Computed values

Th2SiGe [Pmc21] / GGA-PBEsol / density of states within about 0.2 eV of the Fermi level: 0.627 states/eV per atom / shear modulus (Hill average): 39.22 GPa / Young's modulus (Hill average): 104.0 GPa / Poisson's ratio (Hill average): 0.326 / longitudinal speed of sound in a polycrystal: 3.956 km/s / transverse speed of sound in a polycrystal: 2.011 km/s
NiIrGe [P4/nmm], (001) facet, d_slab = 18.3 Å / GGA-PBEsol / density of states within about 0.2 eV of the Fermi level: 0.855 states/eV per atom
W3Mo2 [Fmmm] / GGA-PBEsol / density of states within about 0.2 eV of the Fermi level: 0.535 states/eV per atom
Ag, (0001)-oriented slab, ≈10 Å thick, Ag → In substitution at the outermost Ag sites / RPBE+D3+SOC (remark: doubtful) / density of states within about 0.2 eV of the Fermi level: 0.378 states/eV per atom
HfTiGeSi3, (100)-oriented slab, roughly 9 angstroms thick, using the ordered phase's crystallographic axes, outermost germanium atoms replaced by tin / r²SCAN / density of states within about 0.2 eV of the Fermi level: 0.486 states/eV per atom
BaCuNiAs2 [I-4m2] / AM05 / density of states within about 0.2 eV of the Fermi level: 0.587 states/eV per atom
MnCo2Ni [Pmm2], (110) facet, d_slab = 8.2 Å / GGA-PBE / density of states within about 0.2 eV of the Fermi level: 1.234 states/eV per atom / spin polarisation near the Fermi level: -41.39 % / largest spin moment on one atom: 3.524 μB
Sn4P3 [R-3m], (10-11) facet, d_slab = 10.4 Å / PBE+D3 / density of states within about 0.2 eV of the Fermi level: 0.372 states/eV per atom